Simulation summary

Q: What does PBEsol on HSE06 geometries give for the $\mathrm{Mo_{i}}$ defect in monoclinic hafnium dioxide (spin-1/2 center with charge +3 and roughly C1 symmetry)?
A: The total spin population on the Hf atoms is 0.09 electrons, the total spin population on the Mo atoms is 0.62 electrons and the total spin population on the O atoms is 0.29 electrons.